α-cristobalite SiO$_2$(101) with 4.9 single Si-OH groups per nm², reaction O-H* + SiMe3Cl → O-SiMe2Cl* + CH4 (first ligand exchange), 1.63 nm² cell
functional: HSE06-D3(BJ)//r²SCAN+rVV10
remark: not checked against measurements
adsorption energy before reaction (negative if bound): -0.61 eV
reaction energy (from the separated reactants to the separated products, at the best site found): -1.69 eV